Computed values

CaSnTe2 [P4/mmm], -1.5% (001) biaxial strain | LDA | energy relative to the unstrained structure: 6.054 meV/atom | mean in-plane stress σ_∥ (positive = tensile): -2.180 GPa